Simulation summary

With r²SCAN, we obtain for an O atom (bonded to 1 In and 3 Ga; 2.38 Å from the defect) at an O vacancy holding two H (charge 0; as two H on metals; the missing O was bonded to 1 In and 2 Ga; nearest metals Ga at 2.0 Å, Ga at 2.2 Å, In at 2.3 Å, Ga at 2.8 Å and Ga at 3.5 Å) in amorphous InGaO_x (In/Ga = 1/2) (remark: such values missed their lab check; a learned potential made the glass) a quadrupole coupling C_Q of ¹⁷O of 1.96 MHz and a field-gradient asymmetry η of 0.80.
With r²SCAN, we obtain for an O atom (bonded to 3 Ga; 3.93 Å from the defect) at an O vacancy (charge 0; the missing O was bonded to 3 Ga; nearest metals Ga at 1.5 Å, Ga at 1.6 Å, Ga at 2.1 Å, Ga at 3.6 Å and Ga at 3.7 Å) in amorphous GaZnO_x (Ga/Zn = 5/1) (remark: such values missed their lab check; a learned potential made the glass; the sign means little, as η is near 1) a quadrupole coupling C_Q of ¹⁷O of -4.30 MHz and a field-gradient asymmetry η of 0.96.